DFT results

Cl6KTeTl (R-3m, No. 166), 2 + 2 superlattice by PW91 (remark: doubtful) => electron band mass 0.45 m₀
InN2Y (R-3m, No. 166) by PET-MAD-S 1.6 (machine-learned potential) => stiffness matrix element C44 67.32 GPa, highest Γ-point phonon frequency of the simulation cell 569.7 cm-1, Poisson's ratio (Voigt–Reuss–Hill average) 0.302, polycrystalline longitudinal sound velocity 6.461 km s⁻¹, transverse sound velocity vt of the polycrystalline aggregate 3.442 km s⁻¹, Debye temperature ΘD from the average sound velocity 480.8 K
SnGeSi2O8 (Pm), 1 + 1 superlattice by DFT-PBEsol => ΔEf -2.16 eV per atom
La2Pt4AlGeSi2 (P4mm), 1 + 1 superlattice by DFT-PBE => mean atomic volume 19.1 Å3/atom
Se2W, isolated sheet, two layers, turned 180°, Se over a hollow by rev-vdW-DF2 => E_vac − E_CBM 3.84 eV
SeTeW, isolated sheet, two layers, parallel, Te over Se by vdW-DF-C09 (remark: doubtful) => E_vac − E_CBM 4.74 eV
In2SeS, sheet, two layers, turned 180°, S over In by BLYP+D3(BJ) => computed smallest valence-to-conduction band gap at the same k-point 1.056 eV
I4InNa (P3m1, No. 156) by PBE+D3(BJ) => DOS within ~0.4 eV of EF 0.697 states/eV per atom
As4BiGa6Sb (Pmn2_1, No. 31), 2 + 2 superlattice by DFT-PBEsol => ΔEf -0.19 eV per atom
CsAlF4 (I-4m2) by DFT-r2SCAN => ρ_calc 3.416 g cm⁻³, mean nearest-neighbor separation 1.912 Å, a-axis lattice constant 7.533 Å, c-axis length 4.041 Å, mean nearest-neighbour (NN) distance of cesium for a coordination number of 8 3.099 Å
AlGaNP (Pc, No. 7), 2 + 2 superlattice by DFT-PBE => ΔEf -0.43 eV per atom
zinc-blende GaP (F-43m, No. 216) by GFN1-xTB (tight binding) => modulus of rigidity (Hill average) 39.30 GPa, Young's modulus E in the Hill approximation 99.01 GPa, stiffness matrix element C11 105.3 GPa, stiffness matrix element C12 50.27 GPa, stiffness matrix element C44 49.90 GPa, Poisson's ratio (Voigt–Reuss–Hill average) 0.260 [experiment: shear modulus = 56.5 GPa, Young's modulus = 140 GPa, C11 = 141.2 GPa (zincblende, single crystal, 300 K, n-type, 1-8e16 cm-3), C12 = 62.53 GPa (zincblende, single crystal, 300 K, n-type, 1-8e16 cm-3), C44 = 70.33 GPa (single crystal, 300 K), Poisson's ratio = 0.31 (single crystal)]
Ti2TaNbRu4 (P4/mmm), 2 + 2 superlattice by DFT-PBEsol => ρ_calc 10.87 g cm⁻³
K2TaNbO6 (R3m) by BLYP => ΔEf -2.82 eV per atom
Cr2Se2Te, isolated sheet, two layers, turned 180°, Te over Se by DFT (LDA) => computed band-gap energy 0.00 eV
CeHfO4 (P4/nmm), 2 + 2 superlattice by DFT-PBEsol => ΔEf -3.45 eV per atom
GeO4V (P-42_1m, No. 113), 2 + 2 superlattice by DFT-r2SCAN => net magnetic moment μ 0.17 μB/atom
BiScSe2Te, isolated sheet, two layers, turned 180°, Te over Bi by DFT (LDA) (remark: doubtful) => IP 4.14 eV
PbSSeSn (P3m1, No. 156), 3 + 3 superlattice by PET-MAD-S 1.6 (machine-learned potential) => mean atomic volume 28.4 Å3/atom
S2SiTa2, isolated sheet, two layers, turned 180°, S over S by DFT-r2SCAN => WF 5.23 eV
CdSe2Sn (R-3m, No. 166) by DFT-PBEsol => ΔEf -0.45 eV per atom
SnSSe, sheet by PBEsol+D3(BJ)+SOC (remark: doubtful) => IP 6.16 eV
C6GeSi (P-4m2, No. 115), 2 + 2 superlattice by DFT-PBEsol => computed band-gap energy 1.16 eV
N2TiZr (P-6m2, No. 187) by DFT-PBEsol => ΔEf -1.83 eV per atom
HfSeTe, isolated sheet, two layers, turned 180°, Te over Te by PBE+D3(BJ) => WF 4.80 eV
SnS2, sheet, two layers, turned 180°, S over S by DFT (LDA) => IP 6.79 eV
Pt2STe, isolated sheet, two layers, parallel, S over Te by DFT (LDA) => computed band-gap energy 0.00 eV
CuNiTi2 (P4/nmm, No. 129) by DFT-PBEsol => DOS within ~0.4 eV of EF 0.858 states/eV per atom
CPbSiSn (Pmn2_1, No. 31) by DFT-PBEsol => computed band-gap energy 0.00 eV
LiNaNbO6Ta (R3, No. 146), 1 + 1 superlattice by DFT-HSE06 => computed band-gap energy 4.64 eV
CoFe2Ni2 (P4/n, No. 85), 2 + 2 superlattice by MEAM (force field) => mean atomic volume 11.4 Å3/atom
CoCuIn (P3m1, No. 156) by SevenNet-0 (machine-learned potential) => stiffness matrix element C44 39.15 GPa, highest Γ-point phonon frequency of the simulation cell 268.1 cm-1, Poisson's ratio (Voigt–Reuss–Hill average) 0.367, polycrystalline longitudinal sound velocity 4.671 km s⁻¹, transverse sound velocity vt of the polycrystalline aggregate 2.139 km s⁻¹, Debye temperature ΘD from the average sound velocity 291.4 K